[HSE] AgPdHf in I4mm, #107, +1% uniaxial strain along [110], other dimensions held: average DOS within approximately ±0.2 eV of the Fermi level = 0.259 states/eV per atom, mean carrier speed at the Fermi energy = 7.278 10⁵ m/s
[MS0] AlGa3N2As2 in Pm, #6, +2% biaxial strain in the (001) plane, other dimensions held: average DOS within approximately ±0.2 eV of the Fermi level = 0.022 states/eV per atom
[HSE] NbAl6 in C2/m, +0.8% uniaxial strain along [001]: average DOS within approximately ±0.2 eV of the Fermi level = 0.313 states/eV per atom, energy difference ΔE with respect to the unstrained lattice = 0.521 meV per atom, tension-positive uniaxial stress = 1.469 GPa
[WC] AgLaCa in I4mm, #107: average DOS within approximately ±0.2 eV of the Fermi level = 1.255 states/eV per atom, mean carrier speed at the Fermi energy = 2.898 10⁵ m/s
[DFT-LDA] PbCo2Mn in Fm-3m, #225, -1.5% uniaxial strain along [001]: average DOS within approximately ±0.2 eV of the Fermi level = 0.375 states/eV per atom, mean carrier speed at the Fermi energy = 5.067 10⁵ m/s, electron spin polarization in an energy window around E_F = 63.87 %, largest single-site spin moment (m_max) = 3.058 μB
[GGA-PBEsol] AuSrAs in P-6m2, #187, at 1.5 GPa: average DOS within approximately ±0.2 eV of the Fermi level = 0.158 states/eV per atom
[r²SCAN+rVV10] PdNb2S6 in C2/m, +1% uniaxial strain along [010]: average DOS within approximately ±0.2 eV of the Fermi level = 0.123 states/eV per atom
[revTPSS] ordered Sn0.375Ge0.375Si0.25 in R3m, #160: average DOS within approximately ±0.2 eV of the Fermi level = 0.157 states/eV per atom
[DFT-LDA] ordered Tl2S0.5Se0.5 in C2/m, #12, -1.6% biaxial strain in the (010) plane: average DOS within approximately ±0.2 eV of the Fermi level = 0.103 states/eV per atom
[MS-PBEl] ZnZr2C in P63/mmc, #194: average DOS within approximately ±0.2 eV of the Fermi level = 0.729 states/eV per atom
[r²SCAN] FeRhCaAsP in Imm2, #44: average DOS within approximately ±0.2 eV of the Fermi level = 0.409 states/eV per atom
[r²SCAN+D3(BJ)-ATM] InRu4Nb3 in R-3m, #166, +1.5% biaxial strain in the (0001) plane: average DOS within approximately ±0.2 eV of the Fermi level = 1.050 states/eV per atom, energy difference ΔE with respect to the unstrained lattice = 8.135 meV per atom, avg. in-plane stress (+ = tension) = 5.252 GPa
[r²SCAN+SOC] CoCr3 in Pm-3n, #223, on the lattice of Cr3Pd: average DOS within approximately ±0.2 eV of the Fermi level = 0.833 states/eV per atom, largest single-site spin moment (m_max) = 1.622 μB, largest single-atom μ_orb (magnitude) = 0.071 μB
[r²SCAN+rVV10] ReNb8 in I4/mmm, #139, at 4 GPa: average DOS within approximately ±0.2 eV of the Fermi level = 1.047 states/eV per atom
[HSE] CuCoLa2Mg in P4/mmm, #123: average DOS within approximately ±0.2 eV of the Fermi level = 0.430 states/eV per atom
[r²SCAN] Al4Pb in P-3m1: average DOS within approximately ±0.2 eV of the Fermi level = 0.429 states/eV per atom